DFT results

PBE0-D3(BJ)//ωB97X-D3(BJ) gives the gas-phase dissociative electron attachment e⁻ + Co(C2Me2)(CO)2(NO) → Co(C2Me2)(CO)2 + NO⁻ (C2Me2: 2-butyne) (remark: not checked against measurements) a 0 K thermochemical threshold energy of 0.82 eV. PBEsol on r²SCAN geometries predicts that substitutional nickel on the zirconium site (NiZr) in ZrSi$_2$ [Cmcm] (Δμ$_i$ ≤ 0 and vacancy E$_f$ ≥ 0 as the only bounds on the rich limits, no limits from other compounds) (remark: not checked against measurements) has a heat of solution of bulk nickel at the Zr-rich limit of 2.88 eV and a heat of solution of bulk nickel at the Si-rich limit of 0.60 eV. RPBE-D3//r²SCAN+rVV10 gives Ta(NtBu)(NEt2)3 adsorbed on fluorinated bixbyite Y2O3(111), with 3.1 bridging F per nm² (not dissociated, surface concentration 0.52E14 cm-2) (remark: not checked against measurements; a bond of the surface opens) a ΔE$_{ads}$ (negative means binding) of -1.49 eV. r²SCAN+rVV10 predicts that the P21/c monoclinic phase of ZrO$_2$ with Eu dopants at 12.5% of cation sites and charge-neutralizing O vacancies at 3.12% of sites (relaxed lattice parameters and positions (zero stress), one Zr$_{28}$Eu$_4$O$_{62}$ SQS, no configurational averaging) (remark: not checked against measurements) has a bulk modulus (Voigt–Reuss–Hill average) of 176 GPa and a G$_H$ of 83 GPa. r²SCAN molecular dynamics gives the recoil ejection of H2O from the surface of initially clean a-InGaZnO$_4$ carrying 7.7 HF per square nanometre (recoil group: whole H$_2$O, direction: outward normal, surface attachment: 1 O-Zn bond, depth of group's O below highest atom: 0.65 Å, cell: 1.16 nm², temperature: 0 K) (remark: not checked against measurements; a learned potential made the glass) an estimated outward kinetic energy E$_k$ retained by H$_2$O after ejection by a recoil of 2.672 eV of 1.04 eV. PBE0-D3(BJ)/SMD//B3LYP-D4 predicts that the breaking of the Mo-O bond in a cluster model of MoO$_3$, MoO$_2$(OH)-OMoO$_2$OH, on reaction with F⁻ in the aqueous phase (with 2 extra explicit water molecules and 1 M etchant, route where the new group first attaches to the metal) (remark: this method missed its lab check; includes the metal's uptake of water; the metal may hold too few waters; forms with a further bridge, which can be much lower, were left out) has a Gibbs free energy of association of the separated reactants into the reactant complex at 25 °C of -51.3 kJ mol⁻¹, a ΔG$_{TS1}$ referenced to the separate reactants (Mo–F bond making and H transfer, T = 25 °C) of -32.8 kJ mol⁻¹, a Gibbs free energy change from the separated reactants to the bond-intact intermediate bearing a new non-water ligand on the metal center at 25 °C of -56.6 kJ mol⁻¹, a ΔG(TS2, Mo–O cleavage + H transfer) vs. separated reactants at 25 °C of -28.8 kJ mol⁻¹ and a Gibbs energy ΔG of the post-reactive complex relative to the reactants at infinite separation (25 °C) of -30.0 kJ mol⁻¹. r²SCAN gives O on N's site with added H near the interface of Al2SiO5 on GaN(0001) (4.1 Å into the GaN from its (0001) gallium-face interface with Al$_2$SiO$_5$ (interface 1)) (remark: one site in one model; its depth differs with its charge; the same calculation in HSE06 missed its lab check) a +2/0 trap level above the GaN valence band edge of 1.79 eV. PBEsol on HSE06 geometries predicts that Li on Ga's site next to Sn on Ga's site in wurtzite GaN [P63mc] (charge 0, spin 1/2, about C1 symmetry, nucleus: Ga with 4 N at 1.93 to 1.95 Å, 1.94 Å from the atom with the most spin) (remark: the isotropic part lacks core polarization) has a ⁶⁹Ga isotropic hyperfine coupling of -73.2 MHz and a ⁶⁹Ga anisotropic hyperfine parameter b (A∥ = a + 2b) of -1.65 MHz.